DFT results

K2Mg3H8 [C2/m]; r2SCAN; net magnetic moment μ: 0.00 Bohr magnetons per atom
Ni6O7 [P-1]; r2SCAN (remark: the magnetic order is undecided); net magnetic moment μ: 0.00 Bohr magnetons per atom
orthorhombic Fe3B(120) surface [Pnma]; r2SCAN; electron work function: 4.14 eV
olivine-type Mn2SiS4 [Pnma]; r2SCAN; max. atomic moment: 4.34 Bohr magnetons; magnetic polarization J: 0.00 T; energy of the lowest non-ferromagnetic order relative to the ferromagnetic state: -64 meV per magnetic atom
KInO2(10-17) surface [R-3m]; r2SCAN; E_surf: 0.71 J/m2
Ag3P11(021) surface [Cm]; r2SCAN (remark: may be polar); E_surf: 0.52 J/m2
Th2Cu2Sn [Cmmm]; r²SCAN+rVV10; V/N: 22.6 Å3/atom
MgTi2O4 [R3m]; r²SCAN+DMFT at 600 K with a fixed double counting, paramagnetic; Eg (DMFT, paramagnetic): 0.0 eV; DMFT instantaneous local magnetic moment: 1.359 Bohr magnetons; long-lived local magnetic moment (DMFT): 0.44 Bohr magnetons
SbSe2 [Cmc2_1]; AMSET (on r²SCAN's bands); electron mobility (μe) of the cell's absorber: 83.7 cm²/(V s); hole mobility μp in the solar cell: 61.8 cm²/(V s)
TiFeSb [F-43m]; r2SCAN; V/N: 18.0 Å3/atom
BaCdOSe [P6_3mc]; r2SCAN; incompressibility: 51 GPa
Sr2AuSb [Fm-3m]; r²SCAN+rVV10; net magnetic moment μ: 0.00 Bohr magnetons per atom
K2HgSnS4 [I-42m]; r2SCAN; net magnetic moment μ: 0.00 Bohr magnetons per atom
Li4Cr2Si3O10 [C2/c]; the RPA on the spins' coupling (on r²SCAN+U's orbitals); energy of antiparallel relative to parallel spins in the random phase approximation: -13 meV per magnetic atom
Hf2TiN2 [C2/m]; r2SCAN; net magnetic moment μ: 0.00 Bohr magnetons per atom
MnCo5Ga2 [P4/mmm]; r2SCAN; shear modulus G: 95 GPa; Young's modulus (Y): 243 GPa